First-principles data

formula, case, theory, remark, isotropic ⁷⁵As hyperfine coupling a [MHz], axial ⁷⁵As hyperfine coupling b (A∥ = a + 2b) [MHz]
zinc blende GaAs, "Si_Ga-Va_As, charge +1, spin 1/2, about Cs symmetry, nucleus: As with 1 Si at 2.39 Å and 3 Ga at 2.49 Å, 2.39 Å from the atom with the most spin", HSE, this charge is never the stable one; the isotropic part lacks core polarization; in a test radical the isotropic part was over 25% off the all-electron value, 33.9, 17.4